Computed values

trigonal GaBP2(11-20) surface [P3m1] (thickness t = 8.8 Å) was studied in DFT (PBE), where its E_surf equals 0.4 J m⁻².
The (110) surface of Ni2Cu3 [I4/mmm] (3.5 Å film) was studied in MACE-MPA-0 (machine-learned potential), where its E_surf equals 1.7 J m⁻².
Within DFT-LDA, trigonal SnPb2SeTe2(10-10) surface [P-3m1] (thickness t = 15.4 Å) (remark: doubtful: it includes the strain energy of another functional's geometry) is found to have an E_surf of 0.5 J m⁻².
Within MACE-MPA-0 (machine-learned potential), a (11-20)-oriented surface of rhombohedral LiOsO3 (lithium osmate) [R-3c] (thickness t = 5.1 Å) is found to have an E_surf of 1.2 J m⁻².
4H-silver(0001) surface [P6_3/mmc] (thickness t = 16.4 Å) was studied in EAM (force field), where its E_surf equals 0.6 J m⁻². Experiment gives Ag (Fm-3m) a mean surface energy of 1.13 J/m² (solid-vapor).
Within DFT (PBEsol), tetragonal InGaBi2(001) surface [P-4m2] (thickness t = 14.4 Å) is found to have an E_surf of 0.3 J m⁻².
rhombohedral Ti2CN(11-20) surface [R-3m] (thickness t = 9.1 Å) was studied in vdW-DF2 (remark: doubtful: it includes the strain energy of another functional's geometry), where its E_surf equals 2.9 J m⁻².
hexagonal AlVC2(11-20) surface [P6_3mc] (thickness t = 4.9 Å) was studied in PET-OMat-S (machine-learned potential), where its E_surf equals 2.0 J m⁻².
The (111) surface of CuAl3 [Pm-3m] (4.5 Å film) was studied in DFT (PBE), where its E_surf equals 0.8 J m⁻².
Within DFT-LDA, wurtzite magnesium oxide(11-20) surface (thickness t = 9.9 Å) (remark: doubtful: it includes the strain energy of another functional's geometry) is found to have an E_surf of 1.7 J m⁻². Experimentally, MgO (Fm-3m) has a surface energy of 1.2 J/m² (single crystal, solid-vapour).
Within DFT (PBE), fcc calcium(110) surface (thickness t = 17.4 Å) is found to have an E_surf of 0.5 J m⁻².
Within SevenNet-l3i5 (machine-learned potential), the (010) surface of Sc4InN5 [Immm] (4.5 Å film) is found to have an E_surf of 0.9 J m⁻².
The (010) surface of YScInN3 [Imm2] (9.4 Å film) was studied in r²SCAN+rVV10 (remark: doubtful: it includes the strain energy of another functional's geometry), where its E_surf equals 1.3 J m⁻².
Within DFT-LDA, the (10-10) surface of wurtzite ZnO [P63mc] (5.7 Å film) (remark: doubtful: it includes the strain energy of another functional's geometry) is found to have an E_surf of 1.0 J m⁻².
Within DFT (PBE), CuPt-ordered Ga2AsSb(11-20) surface (thickness t = 8.5 Å) is found to have an E_surf of 0.4 J m⁻².
Within MACE-MPA-0 (machine-learned potential), a (010)-oriented surface of monoclinic HfTiO4 (hafnium titanate) [Pc] (thickness t = 4.9 Å) is found to have an E_surf of 0.7 J m⁻².